First-principles data

ZnCdAl3GaO8 in P-1
functional: HSE06 hybrid DFT
density: 5.306 g/cm³
mean distance to the nearest neighbour: 1.870 Å
lattice constant a: 5.782 Å
lattice constant b: 5.812 Å
lattice constant c: 5.859 Å
mean distance from Ga to its 4 nearest neighbours: 1.992 Å